DFT results

LiSnBr3 in P21/m
functional: HSE06
formation energy: -1.19 eV/atom

WMnRuAl in F-43m
functional: PBEsol
formation energy: -0.31 eV/atom

TiPd2 in Immm
functional: SCAN+rVV10
remark: doubtful: it includes the strain energy of another functional's geometry
formation energy: -0.73 eV/atom

LiHfRhGe in F-43m
functional: r2SCAN
formation energy: -0.79 eV/atom

La2AlPtGe2 in Pc
functional: LAK
remark: doubtful: it includes the strain energy of another functional's geometry
formation energy: -0.96 eV/atom

Ru2GaGe in Fm-3m
functional: revTPSS
formation energy: -0.42 eV/atom

FeCo2Ga3 in P4/mmm
functional: PET-OMat-S (machine-learned potential)
formation energy: -0.20 eV/atom

SrSbAs2 in C2/m
functional: rev-vdW-DF2
remark: doubtful: it includes the strain energy of another functional's geometry
formation energy: -0.51 eV/atom

Pt5SiP in P4/mmm
functional: MACE-MPA-0 (machine-learned potential)
formation energy: -0.35 eV/atom

ZrWSeTe3 in P3m1
functional: rVV10
formation energy: -0.44 eV/atom

Hf4AuN2S in P-6m2
functional: r2SCAN
formation energy: -1.44 eV/atom

AgCuZnSiTeSe3 in P1
functional: PET-OMat-S (machine-learned potential)
formation energy: -0.31 eV/atom

Ag2MgGeSeTe3 in Cm
functional: optB88-vdW
formation energy: -0.30 eV/atom

Ge3Sn2SeTe4 in I4mm
functional: PBEsol
formation energy: -0.15 eV/atom

Ca2Cu2NAs in P-6m2
functional: PBEsol
formation energy: -0.41 eV/atom

La4CdNiO4 in Cmmm
functional: PBEsol
formation energy: -2.24 eV/atom